DFT results

When intermetallic Ca8Mg2Pt in C2/m, monoclinic is calculated with DFT-r2SCAN, the perceptual lightness L* is 85, the CIELAB a* is -3, the CIELAB b* is 14 and the C* is 15.
We ran DFT-r2SCAN on Sc3Cu2Al4 in C2/m and found that its perceptual lightness L* is 74, its CIELAB a* is 2, its CIELAB b* is 10 and its C* is 11.
When intermetallic YRhZn in P-62m, hexagonal is calculated with DFT-r2SCAN, the perceptual lightness L* is 80, the CIELAB a* is -1, the CIELAB b* is -2 and the C* is 2.
When intermetallic Mg2Ni2Al in C2/c, monoclinic is calculated with DFT-r2SCAN, the perceptual lightness L* is 81, the CIELAB a* is 0.00, the CIELAB b* is 3 and the C* is 3.